Within PET-OMat-S (machine-learned potential), CaZnSn2 (space group P4/mmm, #123) is found to have a C44 of 17.24 GPa, a Poisson's ratio (Voigt–Reuss–Hill average) of 0.307, a polycrystalline longitudinal elastic wave velocity vl of 3.440 km/s, a vt (polycrystal) of 1.814 km/s and a ΘD (elastic) of 207.4 K.
Within DFT-PBEsol, MgCdSn2O6 (space group R3, #146) (+1% biaxial strain in the (0001) plane, other dimensions held) is found to have a calculated energy band gap of 1.6 eV.
Within PET-OMAD-S (machine-learned potential), ZrSi3CGe3 (space group Pmm2) (remark: without LO-TO splitting) is found to have a top zone-centre optical mode of 697 cm^-1.
Ta2O4S (space group C2/m, #12) was studied in SevenNet-0 (machine-learned potential), where its lowest q = 0 optical phonon frequency ν_opt (minus sign if imaginary) equals -125.2 cm^-1.
Within DFT-PBE, TiNb2MoCo8 (space group P-4m2, #115) is found to have an atomic volume of 12 Å^3/atom.
MoAl5 (space group P6_322, #182) was studied in DFT-r2SCAN, where its average DOS within approximately ±0.4 eV of the Fermi level equals 0.175 states/eV per atom.
Within DFT-r2SCAN, HfVTi2O8 (space group Pmm2, #25) (remark: doubtful) is found to have a maximum spin magnetic moment on a single atom of 0.856 μB.
Ta2NbVO10 (space group Pm, #6) (+3% uniaxial strain along [100], other dimensions held) was studied in DFT-r2SCAN, where its mean NN distance equals 1.825 angstrom, its d_min(V–first shell) equals 1.596 angstrom and its longest center-to-vertex distance in the V coordination polyhedron equals 2.043 angstrom.
alumina (space group R3m, #160) was studied in DFT-PBEsol, where its lowest q = 0 optical phonon frequency ν_opt (minus sign if imaginary) equals 227.8 cm^-1.
AgLiCu2Te2 (space group P-3m1, #164) was studied in DFT-PBE, where its atomic volume equals 20 Å^3/atom.
Within GLLB-SC, GaAl2PAs2 (space group P3m1, #156) (-1% uniaxial strain along [0001]) is found to have a calculated direct gap Eg,dir of 2.381 eV.
A 2D slab of In2Ga4Se3S3 (+3% uniaxial strain along a shortest lattice vector) was studied in DFT-PBEsol (remark: doubtful), where its d_min(Ga–first shell) equals 2.306 angstrom.